crystal; case; method; E(ε) − E(0) [meV atom⁻¹]; half-trace of the in-plane stress tensor (compression negative) [GPa]
2H delafossite CuYO2; -1% biaxial strain in the (0001) plane; BLYP; 2.195; -1.872